[HSE06] wurtzite gallium nitride (space group P6₃mc), S_N-Va_N associate, charge +1, spin 1/2, about C1 symmetry, nucleus: Ga with 3 N at 1.93 to 1.95 Å, with the most spin: C_Q(⁶⁹Ga) = 38.5 MHz, EFG asymmetry parameter η = 0.37, Voronoi atomic spin population ρ = 0.167 electrons, local s-channel spin population (PAW-sphere projection) = 0.033 electrons, l = 1 component of the spin population in the atom's PAW sphere = 0.054 electrons, d-orbital spin population in the atom's PAW sphere = 0.006 electrons